First-principles data

| Crystal | Symmetry | Method | Result | lab value |
|---|---|---|---|---|
| C3H8N2O6Zn | P212121 | r²SCAN+rVV10 shifted to the HSE06 gap | n(0) 1.53; ion-clamped dielectric constant 2.35; n at 589 nm 1.55; long-wavelength Δn 0.032; Δn(589 nm) 0.033; Abbe number 61 | - |
| C22H28MnN6O10S2 | P-1 | r²SCAN+rVV10 shifted to the HSE06 gap | n(0) 1.72; ion-clamped dielectric constant 2.95; n at 589 nm 1.75; long-wavelength Δn 0.338; Δn(589 nm) 0.377; E_onset (direct absorption, α = 1/μm) 4.40 eV | - |
| Li2NpF8 | I4/mmm | r²SCAN shifted to the HSE06 gap | n(0) 1.69; ion-clamped dielectric constant 2.87; n at 589 nm 1.73; long-wavelength Δn 0.065; Δn(589 nm) 0.075; Abbe number 25 | - |
| SnO | Pbcm | r²SCAN+rVV10 shifted to the HSE06 gap | n(0) 2.56; ion-clamped dielectric constant 6.53; n at 589 nm 2.80; long-wavelength Δn 0.156; Δn(589 nm) 0.209; E_onset (direct absorption, α = 1/μm) 2.92 eV | SnO (P4/nmm): refractive index 2.78 (at 589 nm) |
| Be3AlH9 | Cc | r²SCAN shifted to the HSE06 gap | n(0) 1.75; ion-clamped dielectric constant 3.06; n at 589 nm 1.78; long-wavelength Δn 0.017; Δn(589 nm) 0.018; Abbe number 35 | - |
| AgP3O9 | C2221 | r²SCAN shifted to the HSE06 gap | n(0) 2.69; ion-clamped dielectric constant 7.21; n at 589 nm 1.64; long-wavelength Δn 0.198; Δn(589 nm) 1.860; E_onset (direct absorption, α = 1/μm) 1.62 eV | - |
| Sc2Ti4O9 | Cc | r²SCAN+U shifted to the HSE06 gap | n(0) 2.26; ion-clamped dielectric constant 5.10; n at 589 nm 2.54; long-wavelength Δn 0.080; Δn(589 nm) 0.217; E_onset (direct absorption, α = 1/μm) 2.20 eV | - |
| AgHg2RhF8 | P2/m | r²SCAN+rVV10 shifted to the HSE06 gap | n(0) 1.86; ion-clamped dielectric constant 3.45; n at 589 nm 1.94; long-wavelength Δn 0.115; Δn(589 nm) 0.153; E_onset (direct absorption, α = 1/μm) 2.40 eV | - |
| Tl2BaFe3F12 | C2/m | r²SCAN+U shifted to the HSE06 gap | n(0) 1.71; ion-clamped dielectric constant 2.93; n at 589 nm 1.68; long-wavelength Δn 0.134; Δn(589 nm) 0.111; E_onset (direct absorption, α = 1/μm) 1.22 eV | - |
| RbAgC2 | P4/mmm | r²SCAN shifted to the HSE06 gap | n(0) 1.81; ion-clamped dielectric constant 3.28; n at 589 nm 1.88; long-wavelength Δn 0.401; Δn(589 nm) 0.478; Abbe number 14 | - |
| C4H6CuN6Na2O4 | P2/c | r²SCAN+rVV10 shifted to the HSE06 gap | n(0) 1.72; ion-clamped dielectric constant 2.94; n at 589 nm 1.77; long-wavelength Δn 0.381; Δn(589 nm) 0.443; Abbe number 15 | - |
| Rb3NaTi2Cl9 | Cm | r²SCAN+U+rVV10 shifted to the HSE06 gap | n(0) 2.04; ion-clamped dielectric constant 4.16; n at 589 nm 1.68; long-wavelength Δn 0.218; Δn(589 nm) 0.046; E_onset (direct absorption, α = 1/μm) 0.91 eV | - |
| NaZnAs | P4/nmm | r²SCAN shifted to the HSE06 gap | n(0) 3.06; ion-clamped dielectric constant 9.36; n at 589 nm 3.58; long-wavelength Δn 0.203; Δn(589 nm) 0.263; E_onset (direct absorption, α = 1/μm) 1.39 eV | - |
| MgZnSnSe4 | I-4 | r²SCAN+rVV10 shifted to the HSE06 gap | n(0) 2.51; ion-clamped dielectric constant 6.30; n at 589 nm 2.78; long-wavelength Δn 0.069; Δn(589 nm) 0.076; E_onset (direct absorption, α = 1/μm) 2.24 eV | - |
| KTbMo2O8 | Pbcn | r²SCAN shifted to the HSE06 gap | n(0) 1.94; ion-clamped dielectric constant 3.78; n at 589 nm 1.99; long-wavelength Δn 0.017; Δn(589 nm) 0.016; Abbe number 29 | - |
| CsCoScCl6 | C2 | r²SCAN+U+rVV10 shifted to the HSE06 gap | n(0) 1.70; ion-clamped dielectric constant 2.88; n at 589 nm 1.73; long-wavelength Δn 0.012; Δn(589 nm) 0.015; Abbe number 33 | - |
| Cs2LiVS4 | Fddd | r²SCAN+rVV10 shifted to the HSE06 gap | n(0) 2.09; ion-clamped dielectric constant 4.37; n at 589 nm 2.25; long-wavelength Δn 0.056; Δn(589 nm) 0.102; E_onset (direct absorption, α = 1/μm) 2.83 eV | - |
| Ba2SiS4 | P21/c | r²SCAN+rVV10 shifted to the HSE06 gap | n(0) 2.17; ion-clamped dielectric constant 4.71; n at 589 nm 2.25; long-wavelength Δn 0.023; Δn(589 nm) 0.024; Abbe number 22 | - |
| Sm5Tb3N8 | R-3m | r²SCAN shifted to the HSE06 gap | n(0) 3.44; ion-clamped dielectric constant 11.8; n at 589 nm 2.78; long-wavelength Δn 0.005; Δn(589 nm) 0.001; E_onset (direct absorption, α = 1/μm) 0.84 eV | - |
| aspartic acid | P21 | r²SCAN+rVV10 shifted to the HSE06 gap | n(0) 1.62; ion-clamped dielectric constant 2.61; n at 589 nm 1.63; long-wavelength Δn 0.172; Δn(589 nm) 0.182; Abbe number 63 | - |
| Cs2AgCdCl5 | Cmc21 | r²SCAN+rVV10 shifted to the HSE06 gap | n(0) 1.73; ion-clamped dielectric constant 2.98; n at 589 nm 1.75; long-wavelength Δn 0.016; Δn(589 nm) 0.017; Abbe number 39 | - |
| Ba3InP3 | Cmce | r²SCAN+rVV10 shifted to the HSE06 gap | n(0) 2.83; ion-clamped dielectric constant 8.03; n at 589 nm 3.37; long-wavelength Δn 0.093; Δn(589 nm) 0.224; E_onset (direct absorption, α = 1/μm) 1.42 eV | - |
| Tl3OsF8 | P63mc | r²SCAN shifted to the HSE06 gap | n(0) 1.95; ion-clamped dielectric constant 3.80; n at 589 nm 1.80; long-wavelength Δn 0.118; Δn(589 nm) 0.101; E_onset (direct absorption, α = 1/μm) 1.71 eV | - |
| monoclinic gadolinium aluminum borate | C2 | r²SCAN shifted to the HSE06 gap | n(0) 1.68; ion-clamped dielectric constant 2.84; n at 589 nm 1.69; long-wavelength Δn 0.067; Δn(589 nm) 0.069; Abbe number 95 | - |